Computed values

C at the asymmetric 35.4° grain boundary (1 -4 1)/(-11 -4 5) (Σ27) in fcc Cu, lowest configuration found in the search, areal density 4.92 solute atoms/nm² by RPBE (remark: not checked against measurements; a lower structure may exist) → segregation energy from its most stable site in bulk Cu, mean per solute atom (negative if bound) -1.09 eV